When ordered Sn$_{0.75}$Ge$_{0.25}$O (Cm) is calculated with rev-vdW-DF2 (remark: doubtful: the cell's symmetry or starting geometry may have kept it from a lower structure), the shortest Ge–neighbor distance in the first coordination shell is 1.948 Å and the maximum first-shell bond length around germanium is 1.961 Å.
We ran DFT (PBE) on Si$_{2}$GeO$_{6}$ (C2) (+1.5% strain applied along the [100] axis) (remark: doubtful) and found that its shortest Ge–neighbor distance in the first coordination shell is 1.753 Å and its maximum first-shell bond length around germanium is 1.754 Å.
We ran DFT (PBEsol) on PtNiGeSi (Pm) and found that its shortest Ge–neighbor distance in the first coordination shell is 2.375 Å and its maximum first-shell bond length around germanium is 2.865 Å.
We ran DFT (PBE) on GeSiN$_{2}$O (Cm) ((100)-plane biaxial strain: -0.8%) (remark: doubtful) and found that its shortest Ge–neighbor distance in the first coordination shell is 1.788 Å.
We ran rev-vdW-DF2 on Ge$_{8}$S$_{3}$Se$_{4}$Te (Pm) and found that its shortest Ge–neighbor distance in the first coordination shell is 2.437 Å and its maximum first-shell bond length around germanium is 2.812 Å.
When CoNi$_{3}$GeSi$_{3}$ (Pm) is calculated with DFT (PBEsol), the shortest Ge–neighbor distance in the first coordination shell is 2.311 Å and the maximum first-shell bond length around germanium is 2.658 Å.
When ordered TiSi$_{0.5}$Ge$_{1.5}$ (C2) is calculated with DFT (r2SCAN), the shortest Ge–neighbor distance in the first coordination shell is 2.596 Å and the maximum first-shell bond length around germanium is 2.879 Å.
We ran DFT (r2SCAN) on Si4GeSn3 (P2) and found that its shortest Ge–neighbor distance in the first coordination shell is 2.467 Å and its maximum first-shell bond length around germanium is 2.621 Å.
When Ni4GeSi3 (Pm) is calculated with DFT (PBEsol), the shortest Ge–neighbor distance in the first coordination shell is 2.324 Å and the maximum first-shell bond length around germanium is 2.720 Å.
When Pt4GeSi3 (Cm) is calculated with DFT (PBEsol), the shortest Ge–neighbor distance in the first coordination shell is 2.462 Å and the maximum first-shell bond length around germanium is 2.910 Å.
When Mg$_{2}$SnGeO$_{6}$ (Cm) is calculated with DFT (PBEsol), the shortest Ge–neighbor distance in the first coordination shell is 1.716 Å and the maximum first-shell bond length around germanium is 1.861 Å.
When GeSi$_{2}$N$_{4}$ (P2$_{1}$/m) is calculated with DFT (PBE), the shortest Ge–neighbor distance in the first coordination shell is 1.829 Å and the maximum first-shell bond length around germanium is 1.865 Å.
We ran rev-vdW-DF2 on Sn$_{2}$Si$_{4}$C$_{3}$Ge$_{3}$ (P3m1) ((0001)-plane biaxial strain: +3.6%) (remark: doubtful) and found that its shortest Ge–neighbor distance in the first coordination shell is 2.301 Å.
When SnGe$_{2}$Se$_{3}$ (Cm) is calculated with DFT (PBEsol), the shortest Ge–neighbor distance in the first coordination shell is 2.628 Å and the maximum first-shell bond length around germanium is 3.148 Å.
We ran DFT (r2SCAN) on Sn$_{2}$Si$_{3}$C$_{4}$Ge (Cm) ((001)-plane biaxial strain: +2%) (remark: doubtful: the k-mesh, or the interpolation on it, may be too coarse) and found that its shortest Ge–neighbor distance in the first coordination shell is 2.275 Å and its maximum first-shell bond length around germanium is 2.368 Å.
We ran DFT (PBEsol) on Ge2STe (Cm) and found that its shortest Ge–neighbor distance in the first coordination shell is 2.498 Å and its maximum first-shell bond length around germanium is 3.116 Å.
When Ge3Sn (C2/m) is calculated with DFT (PBEsol), the shortest Ge–neighbor distance in the first coordination shell is 2.439 Å and the maximum first-shell bond length around germanium is 2.623 Å.
When clinopyroxene MgGeO3 (C2/c) (+3.6% uniaxial strain along [001], other dimensions held) is calculated with DFT (PBEsol) (remark: doubtful), the shortest Ge–neighbor distance in the first coordination shell is 1.722 Å.
We ran DFT (PBE) on Y2GeSnO7 (Cm) and found that its shortest Ge–neighbor distance in the first coordination shell is 1.752 Å and its maximum first-shell bond length around germanium is 1.822 Å.
We ran DFT (PBE) on SnGe$_{3}$HfSiN$_{8}$ (Pm) and found that its shortest Ge–neighbor distance in the first coordination shell is 1.851 Å and its maximum first-shell bond length around germanium is 1.933 Å.
We ran DFT (PBEsol) on Ti3GeO8 (Pm) and found that its shortest Ge–neighbor distance in the first coordination shell is 1.754 Å and its maximum first-shell bond length around germanium is 1.913 Å.
When Ge2BiSb3Te8 (Cm) is calculated with DFT (PBEsol), the shortest Ge–neighbor distance in the first coordination shell is 2.725 Å and the maximum first-shell bond length around germanium is 3.361 Å.
We ran DFT (PBEsol) on Ni$_{5}$Ge$_{3}$ (C2/c) and found that its shortest Ge–neighbor distance in the first coordination shell is 2.331 Å and its maximum first-shell bond length around germanium is 2.704 Å.
When Sn2GeSi3N8 (Pm) is calculated with DFT (PBEsol), the shortest Ge–neighbor distance in the first coordination shell is 1.811 Å and the maximum first-shell bond length around germanium is 1.823 Å.